Computed values

compound & space group & case & theory & remark & result \\
\hline
TiO$_{2}$:Ga,Sb (α-PbO$_{2}$ type, 1 Ga_Ti + 1 Sb_Ti per 16 f.u.) & - & lowest-energy configuration found, zero stress, space group P1 & r2SCAN+rVV10 & not checked against measurements; the α-PbO2-type cell's phonons weren't tested & mean titanium–ligand distance 1.942 Å; effective number of neighbours coordinating titanium 5.6; mean antimony–ligand distance 1.977 Å; effective number of neighbours coordinating antimony 6; mean gallium–ligand distance 1.978 Å; effective number of neighbours coordinating gallium 5.8 \\
bixbyite Y$_{2}$O$_{3}$ & - & defect pair of a vacancy on the O sublattice and Ge on the Y site, q = -3, 6-fold coordinated Y site, host Y–O bond lengths 2.25–2.33 Å & DFT-r2SCAN & such values missed their lab check, which had only other elements & Y 3d binding energy shift relative to defect-free bulk in the initial-state approximation (single atom 2.9 Å from the defect centre) -0.56 eV; Y 3d binding energy shift from the defect-free crystal in the initial-state approximation, for one atom 3.0 Å from the defect centre (lower value of 2 site types at this distance) -0.78 eV; Y 3d BE(defective) − BE(pristine), initial state only, single atom, higher-valued of 2 kinds of site at 3.0 Å from the defect centre -0.70 eV; Y 3d binding energy shift relative to defect-free bulk in the initial-state approximation (single atom 3.5 Å from the defect centre) -0.66 eV; Y 3d binding energy shift relative to defect-free bulk in the initial-state approximation (single atom 3.6 Å from the defect centre) -0.61 eV; Y 3d binding energy shift relative to defect-free bulk in the initial-state approximation (single atom 4.0 Å from the defect centre) -1.08 eV \\
CoAl & Pm-3m & in tension along [211], other stresses relaxed & DFT-r2SCAN & run without spin, though a magnetic state lies lower at the highest stress & true axial stress σ$_{t}$ under 1% tensile strain 3.38 GPa; true axial stress σ$_{t}$ under 2.5% tensile strain 7.89 GPa; true axial stress σ$_{t}$ under 5% tensile strain 14.1 GPa; true axial stress σ$_{t}$ under 7.5% tensile strain 18.8 GPa; true axial stress σ$_{t}$ under 10% tensile strain 22.6 GPa; true axial stress σ$_{t}$ under 12.5% tensile strain 25.2 GPa \\
a-InZnO (In:Zn = 1:3) & - & Zn atom (bonded to 4 O at 1.93 to 2.00 Å), pristine structure from quench run 7 & DFT-r2SCAN & such values missed their lab check; a learned potential made the glass & C_Q (e²qQ/h) of ⁶⁷Zn 17.3 MHz; quadrupolar asymmetry parameter η$_{Q}$ 0.13 \\
amorphous In-Zn oxide (In:Zn = 2:1) & - & O atom (bonded to 1 In and 3 Zn; 3.11 Å from the defect) at interstitial H (charge +1; as a hydroxyl; nearest metals Zn at 2.4 Å, Zn at 2.5 Å, In at 2.6 Å, Zn at 2.6 Å and Zn at 3.0 Å) & HSE06 on r2SCAN geometries & such values missed their lab check; a learned potential made the glass & electric quadrupole coupling constant C_Q of the O-17 nucleus 2.14 MHz \\
acid hydrolysis of the Si–O bond in the SiO$_{2}$ cluster model SiF$_{3}$-OSi(OH)$_{3}$ by aqueous H$_{3}$O⁺ & - & with 4 extra explicit water molecules and 1 M etchant, via an associative route & r2SCAN-D4/SMD//B3LYP-D4 & this method missed its lab check; probably too high, as the hydronium must stay beside the bond & ΔG$_{TS4}$ relative to the sum of the isolated reactants (Si-O scission, T = 25 °C) 45.1 kJ mol⁻¹; G(product complex) − G(separated reactants) at 25 °C 30.1 kJ mol⁻¹ \\
α-cristobalite SiO2(101) with 4.9 OCH3 per nm² & - & C atom (in CH3; bonded to 3 H, and to C of the surface) of reacted GaMe3 (split into C2H6Ga (on O) and C2H6 (with CH3 from the slab, with no bond to the surface)), coverage 0.61 per nm² & r2SCAN on r2SCAN+rVV10 geometries & other products may be lower & ground-state Bader charge of C 0.00 e; q$_{Bader}$(C) with the core hole (hole charge included) -1.09 e; Bader electrons gained by the adsorbate upon core-hole creation (overestimates the charge transfer) 0.62 \\
H$_{2}$O$_{2}$ oxidation of the Si-Si bond in SiH$_{3}$-SiH$_{3}$, a cluster model of silicon, in water & - & extra explicit H2O: 6, etchant: 1 mol/L, reaction type: multistep oxidation & PBE0-D3(BJ)/SMD//B3LYP-D4 & this method missed its lab check & ΔG$_{RC}$ relative to isolated reactants (T = 25 °C) 30.5 kJ mol⁻¹; ΔG$_{TS1}$ vs. isolated reactants (Si–O bond making plus 2 H transfers, T = 25 °C) 97.0 kJ mol⁻¹; ΔG of the adduct intermediate with respect to the separate reactants at 25 °C 86.6 kJ mol⁻¹; free energy of the second transition state (formation of the Si-O bond, cleavage of the Si-Si and O-O bonds and 2 hydrogen transfers) with respect to the isolated reactants at 25 °C 111.9 kJ mol⁻¹; G(product complex) − G(separated reactants) at 25 °C -446.0 kJ mol⁻¹ \\